CH3C(O)NCH2/Rh(111) adsorption system by rev-vdW-DF2 (remark: this method missed its lab check on binding energies) => harmonic Gibbs free energy of adsorption at 10 Pa and 200 °C -0.98 eV, harmonic Gibbs free energy of adsorption at 10 Pa and 300 °C -0.67 eV, harmonic Gibbs free energy of adsorption at 10 Pa and 400 °C -0.37 eV
a-Ga-Zn-O (cation ratio Ga:Zn = 1:2), O atom (bonded to 2 Ga and 2 Zn; 3.36 Å from the defect) at an O vacancy (charge +2; the missing O was bonded to 2 Ga and 2 Zn; nearest metals Zn at 1.6 Å, Zn at 2.1 Å, Ga at 2.4 Å, Ga at 2.9 Å and Zn at 3.1 Å) by r²SCAN (remark: not checked against measurements; a learned potential made the glass; includes a lasting rearrangement of the glass; without the cell's charged background, about 0.2 eV higher per unit of positive charge; with the core hole its sign may differ) => O 1s BE shift (initial state only) vs. mean O BE of the defect-free film -0.06 eV, change in the atom's initial-state O 1s binding energy on introducing the defect -0.26 eV
SiC (space group P63mc), Ti_Si at a 30° Si-core Shockley partial on the (0001) basal plane, 4H polytype, Burgers vector 1/3⟨1-100⟩, line along ⟨11-20⟩, glide plane (0001), core structure: glide set, with its core atoms paired along the line, one defect per 12.3 Å of line by r²SCAN (remark: not checked against measurements) => (0/-1) transition level above the bulk valence band maximum for the defect at the dislocation core 2.32 eV
Al (space group Fm-3m), cleavage through a sheet of Li on Al sites in the (111) plane, 3.63 Li per nm² or 1 per 4 primitive cells of the plane, neutral cell, cut between atomic planes 2.30 Å apart by r2SCAN+rVV10 on r2SCAN geometries (remark: not checked against measurements) => change in unrelaxed cleavage energy per Li atom with respect to the pristine crystal -0.26 eV, peak cohesive stress in unrelaxed cleavage, approximated by the stress at r2SCAN's peak-stress opening 13.0 GPa, estimated change in peak cohesive stress (σ_max − σ_max,pure)/σ_max,pure at the r2SCAN peak-traction opening -7.2 %